With r2SCAN+rVV10//rev-vdW-DF2, we obtain for a chemisorbed H atom on cyclopentadienyl-modified Mo(110) (2.3 ligands/nm²) (1.75 nm² of surface per periodic cell) (remark: the same calculation in rev-vdW-DF2 missed its lab check on clean surfaces) a ΔE$_{f}$ (vs. H$_{2}$(g)) of -0.84 eV.